Simulation summary

When Kr (space group P63/mmc) is calculated with LDA, the lowest optical phonon at the zone centre (negative if imaginary) is 30.67 cm⁻¹.
When Ti3S3Se2Te (space group R3) is calculated with LDA, the lowest optical phonon at the zone centre (negative if imaginary) is 108.9 cm⁻¹.
When Cr3Si (space group Fm-3m) (on the lattice of Co3Si) is calculated with PBEsol, the lowest optical phonon at the zone centre (negative if imaginary) is 231.2 cm⁻¹.
We ran PBEsol on Na2TaBiO6 (space group R3) (+1.6% biaxial strain in the (0001) plane, other dimensions held) and found that its lowest optical phonon at the zone centre (negative if imaginary) is 34.89 cm⁻¹, its mean electronic relative permittivity is 6.361 and its long-wavelength refractive index (mean over directions) is 2.522.
When chalcopyrite GaCuTe2 (space group I-42d) (+0.75% uniaxial strain along [001]) is calculated with MACE-MPA-0 (machine-learned potential), the lowest optical phonon at the zone centre (negative if imaginary) is 60.72 cm⁻¹.
When CuKC2 (space group P4/mmm) is calculated with SevenNet-l3i5 (machine-learned potential), the lowest optical phonon at the zone centre (negative if imaginary) is 66.08 cm⁻¹.
When Nb3Ge2Sn (space group P3m1) is calculated with PET-OMat-S (machine-learned potential), the lowest optical phonon at the zone centre (negative if imaginary) is 27.25 cm⁻¹.
We ran PBEsol on stannite ZnCu2GeS4 (space group I-42m) and found that its lowest optical phonon at the zone centre (negative if imaginary) is 80.22 cm⁻¹, its mean lattice thermal conductivity at 300 K is 11.87 W/(m K), its lattice thermal conductivity across the c axis at 300 K is 12.21 W/(m K), its lattice thermal conductivity along the c axis at 300 K is 11.19 W/(m K) and its mean lattice thermal conductivity at 300 K with a single isotope of each element is 12.08 W/(m K).
We ran PET-OMat-S (machine-learned potential) on KRbTe (space group P4/nmm) and found that its lowest optical phonon at the zone centre (negative if imaginary) is 34.48 cm⁻¹.
When CsRbTe (space group P4/nmm) (+3% biaxial strain in the (001) plane) is calculated with r2SCAN, the lowest optical phonon at the zone centre (negative if imaginary) is 37.61 cm⁻¹, the mean electronic relative permittivity is 3.233, the long-wavelength refractive index (mean over directions) is 1.798 and the birefringence (extraordinary less ordinary index) is -0.006.
When GaAlIn2O4 (space group C2) is calculated with MACE-MPA-0 (machine-learned potential), the lowest optical phonon at the zone centre (negative if imaginary) is 42.31 cm⁻¹.
We ran r2SCAN on In2Al5Sb4As3 (space group R3m) (at 3 GPa) and found that its lowest optical phonon at the zone centre (negative if imaginary) is 27.24 cm⁻¹.